Computed values

formula & symmetry & method & remark & E_f [eV atom⁻¹] & experiment \\
\hline
CsScMo2O8 & P-3m1, trigonal & LDA & doubtful: it includes the strain energy of another functional's geometry & -2.69 & - \\
WHfCN & P4/mmm, tetragonal & SevenNet-l3i5 (machine-learned potential) & - & -0.56 & - \\
GaAlAsBi & Pmm2, orthorhombic & PET-OMAD-S (machine-learned potential) & - & -0.08 & - \\
Sb2Se3 & C2/m & PET-OMat-S+D3(BJ) (machine-learned potential) & - & -0.24 & Sb2Se3 (Pnma): formation enthalpy -128.7 kJ/mol, or -0.2668 eV/atom (298.15 K, weighted average of two determinations, calorimetry) \\
TbNiCu5 & Pnma & PBE & - & -0.16 & - \\
CuGaSe2 & P63/mmc & MACE-MPA-0 (machine-learned potential) & - & -0.22 & CuGaSe2 (I-42d): formation enthalpy -316.6 kJ/mol \\
ZrSiC2 & P3m1, trigonal & SevenNet-0 (machine-learned potential) & - & -0.13 & - \\
In2PAs & R3m, rhombohedral & r2SCAN+D4 & - & -0.37 & - \\
NaInF4 & R-3m, rhombohedral & PET-MAD-S 1.6 (machine-learned potential) & - & -2.90 & - \\
Pb3HfNb2O9 & P4/mmm & PBE & - & -2.19 & - \\
AgGaSSe & P-6m2 & PBE+D3(BJ) & - & -0.10 & - \\
In4GaNAs4 & I4mm, tetragonal & LDA & - & 0.06 & - \\
Ca3O2Se & P-3m1, trigonal & SevenNet-0 (machine-learned potential) & - & -2.48 & - \\
PdCoB & Fmmm & PET-OMat-S (machine-learned potential) & - & -0.01 & - \\
BaSrZr2O6 & Cmmm & PBEsol & - & -3.38 & - \\
MnFe2Ni & C2/m, monoclinic & PBEsol & doubtful & 0.05 & - \\
SnZnS2 & Pm, monoclinic & LDA & doubtful: it includes the strain energy of another functional's geometry & -0.52 & - \\
Nb3SnS8 & Imm2, orthorhombic & rev-vdW-DF2 & - & -0.93 & - \\
wurtzite InSb & P6_3mc, hexagonal & MACE-MPA-0 (machine-learned potential) & - & -0.12 & InSb (cubic, F-43m): formation enthalpy -30.5 kJ/mol (298 K) \\
RhNi3Al4 & P4/mmm & PBEsol & - & -0.78 & - \\
Ag3In & Cmmm, orthorhombic & PBE & doubtful: it includes the strain energy of another functional's geometry & 0.10 & - \\
La3ScBr3 & Pm-3m & PBEsol & doubtful: it includes the strain energy of another functional's geometry & -1.06 & - \\
Pd4Cu5Sn3 & P3m1, trigonal & PET-OMat-S (machine-learned potential) & - & -0.25 & - \\
ZnSnO2 & P4mm, tetragonal & rev-vdW-DF2 & - & -1.27 & - \\